ScGa (space group Pm3̄m) by r2SCAN => shear elastic modulus 36 GPa, elastic modulus 94 GPa
HfMnAs (space group Pnma) by r2SCAN => shear elastic modulus 76 GPa, elastic modulus 192 GPa
Ag₂MgSiS₄ (space group I4̄2m) by r2SCAN => shear elastic modulus 18 GPa, elastic modulus 49 GPa
HgZnS2 (space group R3m) by r2SCAN => shear elastic modulus 22 GPa, elastic modulus 59 GPa